First-principles data

1. [Fe(HS)(H2O)5]²⁺ in aqueous solution, octahedral, sextet; ligand, in any protonation state: sulfide: B3LYP-D4/C-PCM with 12 explicit outer waters mean bond length from Fe to HS 2.330 Å, average Fe–O_w bond distance 2.101 Å, number of solute–outer water hydrogen bonds with the solute as donor 10, number of H-bonds accepted by the solute from the outer waters 1